DFT results

ScAl7N8 (Cm), Mo on Sc's site, an ordered alloy by DFT-HSE06 → shortest Mo–N separation, defect charge +3 1.85 Å, Mo displacement from the ideal lattice site, charge state +3 0.02 Å, shortest Mo–N separation, defect charge +2 1.88 Å, Mo displacement from the ideal lattice site, charge state +2 0.04 Å, shortest Mo–N separation, defect charge +1 1.95 Å, Mo displacement from the ideal lattice site, charge state +1 0.09 Å